Calculated properties

compound & space group & case & method & G-modulus [GPa] & elastic modulus (E) [GPa] \\
\hline
monoclinic YOsIrB₂ & C2/c & - & DFT-r2SCAN & 55 & 153 \\
CaAl2O4 & P-1 & - & DFT-r2SCAN & 81 & 207 \\
rhombohedral CeMgF₆ & R3̄ & - & r2SCAN+U & 17.5 & 31.3 \\
cubic ScRe & Pm3̄m & - & DFT-r2SCAN & 15 & 44 \\
tetragonal NbMo₂Si₆ & I4/mmm & no spin & DFT-r2SCAN & 174 & 406 \\
LaBi2O4Cl & P4/mmm & - & DFT-r2SCAN & 31 & 81 \\
UOs & I213 & - & DFT-r2SCAN & 21 & 62 \\
inverse spinel Mg₂TiO₄ & Imma & - & DFT-r2SCAN & 79 & 204 \\
orthorhombic Rb₂CdO₂ & Pbcn & - & r2SCAN+rVV10 & 14 & 38 \\
NbBeB & P-6m2 & - & DFT-r2SCAN & 221 & 504 \\
cubic BaCl2 & Fm-3m & - & r2SCAN+rVV10 & 13 & 36 \\
tetragonal LiZnPS₄ & I4₁ & - & DFT-r2SCAN & 10 & 26 \\
cubic Sc₂OsCu & Fm3̄m & - & DFT-r2SCAN & 56 & 147 \\
hexagonal PbNbSe₂ & P6̄m2 & - & DFT-r2SCAN & 23 & 62 \\
suredaite (PbSnS₃) & - & - & r2SCAN+rVV10 & 23 & 57 \\
orthorhombic TaNiB₂ & Pnma & - & DFT-r2SCAN & 189.5 & 468 \\
tetragonal BeB₂Se₄ & I4̄ & - & DFT-r2SCAN & 62 & 147 \\
tetragonal KLiTe & P4/nmm & - & DFT-r2SCAN & 13 & 32 \\
tetragonal KMn₂P₂ & I4/mmm & - & r2SCAN+rVV10 & 28 & 66 \\
hexagonal V₂BeB₆ & P6/mmm & - & DFT-r2SCAN & 213.1 & 503 \\
half-Heusler YNiSb & - & - & DFT-PBE & 56 & 139 \\
hexagonal NbFeB & P6̄2m & - & DFT-r2SCAN & 170 & 411 \\
monoclinic VCrB₈ & P2/m & - & DFT-r2SCAN & 263 & 588 \\
TaCuSi2 & P4/nmm & - & DFT-r2SCAN & 112 & 278 \\
orthorhombic EuPdAl₄ & Cmcm & - & DFT-r2SCAN & 55 & 135 \\
Lu2YMg3 & P4/mmm & - & DFT-r2SCAN & 26 & 67 \\
cubic TiO & Pm3̄m & - & DFT-PBE & 47 & 131 \\
LaPdAuSnGe & P4/nmm & - & DFT-r2SCAN & 25 & 69 \\
WC-type ZrS & - & - & DFT-PBE & 87 & 216 \\
tetragonal TiNbIr₃Zn & P4/nmm & - & DFT-r2SCAN & 109 & 287 \\
trigonal MgCd(BF₄)F₃ & P3̄ & - & r2SCAN+rVV10 & 18 & 46.7 \\
rhombohedral Gd₂OsIr₃ & R3̄m & - & DFT-r2SCAN & 77 & 205 \\